First-principles data

Q: What does r2SCAN+rVV10 give for a free-standing (10-10) film of 12 cation layers cut from α (corundum, R-3c) Al2O3 (indexed on a 4.8 × 4.8 × 13.0 Å cell, with 2 NH3 taken up on each face per 62 Å² cell) (remark: not checked against measurements)?
A: The in-plane surface stress τ in the direction of the 4.75 Å cell vector (positive in tension) is -0.46 N/m, the in-plane surface stress normal to the 4.75 Å lattice vector (positive = tensile) is 0.18 N/m and the magnitude of the shear component of the surface stress along the 4.75 Å axis is 0.64 N/m.

Q: What does r2SCAN+rVV10 give for an unsupported ultrathin film of rutile-phase SnO<sub>2</sub> (P42/mnm) consisting of 6 cation planes parallel to (101) (1 O adsorbed as peroxide per 27 Å² cell on each surface) (remark: not checked against measurements)?
A: The in-plane surface stress τ in the direction of the 4.75 Å cell vector (positive in tension) is 1.31 N/m, the in-plane surface stress normal to the 4.75 Å lattice vector (positive = tensile) is 1.01 N/m and the magnitude of the shear component of the surface stress along the 4.75 Å axis is 0.00 N/m.